Computed values

Al(C2H5)3* → Al(C2H5)2* + C2H5* over RhAl(110) terminated by Al and Rh, F precoverage 9.9 nm⁻², surface cell area 1.01 nm² by rev-vdW-DF2 (remark: the layer has a lower arrangement that the search missed; the surface itself rearranges; counts from the reactant's rearranged layer; the top may be too high, as its layer is in a higher form than the reactant's; the search may have missed a lower arrangement of the layer; may include a further rebuilding of the surface) -> Al-C separation at the saddle point for the dissociating bond 3.14 Å, ν_imag of the transition state (magnitude, slab frozen) 48 cm⁻¹, net Bader charge of the adsorbate at the transition state 0.89 e, zero-point vibrational energy correction to the forward reaction barrier 0.01 eV
surface reaction Al(CH3)2ClI* → Al(CH3)ClI* + CH3* on η2 CuAl(001) (Al/Cu termination, b < c < a setting) by rev-vdW-DF2 -> Al-C separation at the saddle point for the dissociating bond 2.47 Å, ν_imag of the transition state (magnitude, slab frozen) 117 cm⁻¹, net Bader charge of the adsorbate at the transition state -0.93 e, zero-point vibrational energy correction to the forward reaction barrier -0.01 eV
reaction Al(C2H5)(Cp)* → Al(Cp)* + C2H5* on Al/Cu-terminated θ-CuAl2(101) by rev-vdW-DF2 -> Al-C separation at the saddle point for the dissociating bond 2.16 Å, ν_imag of the transition state (magnitude, slab frozen) 55 cm⁻¹, net Bader charge of the adsorbate at the transition state 0.20 e, zero-point vibrational energy correction to the forward reaction barrier -0.02 eV
dissociation of adsorbed Al(CH3CH(CH2)CH3)(CH2CHCH2) into adsorbed Al(CH3CH(CH2)CH3) and CH2CHCH2 on Al-terminated Ni2Al3(10-11) by rev-vdW-DF2 (remark: the saddle has no imaginary mode on a rigid slab; the barrier may be too low, as DFT didn't follow the whole path) -> Al-C separation at the saddle point for the dissociating bond 2.88 Å, net Bader charge of the adsorbate at the transition state -1.75 e, zero-point vibrational energy correction to the forward reaction barrier 0.01 eV